DFT results

r2SCAN+U gives La₂Ti₄O₁₁ [C2/m] a volume of 12 Å³ per atom.
r2SCAN gives Ca₂Pb [Pnma] a density of 4.88 g/cm³, an energy above competing phases of -88 meV/atom and a cohesive energy of 3.05 eV/atom.
r2SCAN predicts that Lu2CrFeSi4 [Amm2] (no spin) has a volume of 16 Å³ per atom.
r2SCAN+U predicts that Co2Pt3O8 [R-3m] has a largest atomic moment of 2.44 μB, a magnetisation of 0.00 T and a lead of parallel spins over the best other order of -10 meV per magnetic atom.
r2SCAN gives HfNiPdZn [P4/nmm] a density of 11.50 g/cm³, a cohesive energy of 4.69 eV/atom and a states at Fermi level of 0.602 per eV per atom.
r2SCAN+U predicts that Li₂MnF₄ [Fd3̄m] has a density of 3.20 g/cm³ and an energy above competing phases of 60 meV/atom.
r2SCAN gives CsLiCd₃O₄ [Cm] a density of 6.24 g/cm³, an energy above competing phases of 33 meV/atom and a cohesive energy of 3.22 eV/atom.
r2SCAN predicts that MgMn₄BeAs₄ [P222] has a largest atomic moment of 4.11 μB, a magnetisation of 0.00 T and a lead of parallel spins over the best other order of -422 meV per magnetic atom.
r2SCAN+U predicts that Mn₃Pd₇O₂₀ [P2/m] has a volume of 11 Å³ per atom.
r2SCAN gives NiOs2Ir2 [I4/mmm] a formation energy of 0.1 eV per atom.
r2SCAN+U predicts that FeVO3F [Cc] has a formation energy of -2.3 eV per atom.
the RPA on formation and cohesion (on PBEsol's orbitals) gives SrZnSi₂N₄ [P6̄2c] a formation energy by the RPA of -1.06 eV per atom and a cohesive energy by the RPA of 4.87 eV per atom.
r2SCAN gives spinel SnGe₂N₄ a magnetic moment of 0.0 μB per atom.
r2SCAN+D4 gives BHF₂ [P4₁2₁2] a calculated band gap of 8.1 eV.
r2SCAN gives Gd₂O₂Te [I4/mmm] a density of 7.95 g/cm³ and a cohesive energy of 6.39 eV/atom.
r2SCAN+rVV10 predicts that LiNiO2 [P21/c] has a density of 4.92 g/cm³, an energy above competing phases of 1 meV/atom and a cohesive energy of 4.65 eV/atom. Experiment gives LiNiO2 (R-3m) a density of 4.78 g/cm³.
AFQMC on cohesion (with the RPA's size correction) predicts that AgPN₂ [I4̄2d] has a cohesive energy by AFQMC of 4.17 eV per atom and a share of the cohesive energy that comes from correlation of 56 %.
r2SCAN gives Eu4As2O [I4/mmm] a bulk modulus of 56 GPa.
r2SCAN predicts that LaNiC2 [Amm2] has a density of 6.61 g/cm³, an energy above competing phases of -37 meV/atom, a cohesive energy of 6.30 eV/atom and a states at Fermi level of 0.51 per eV per atom.
r2SCAN predicts that Sc₂BC₂ [I4/mmm] has a density of 3.50 g/cm³, an energy above competing phases of -27 meV/atom and a states at Fermi level of 0.35 per eV per atom.
r2SCAN predicts that Li₃CuS₂ [Ibam] has a density of 2.79 g/cm³, an energy above competing phases of 26 meV/atom and a cohesive energy of 3.59 eV/atom.
HSE06 predicts that TlAgB₂Se₄ [P2/m] has a calculated band gap of 1.0 eV.
r2SCAN predicts that NbCo₂Al₅ [I4/mmm] has a volume of 14 Å³ per atom.
r2SCAN gives alpha-quartz-type GaAsO₄ [P3₁21] a density of 4.20 g/cm³, an energy above competing phases of -60 meV/atom and a cohesive energy of 4.50 eV/atom. Experiment gives it a density of 4.2 g/cm³ (hexagonal, calculated from X-ray cell).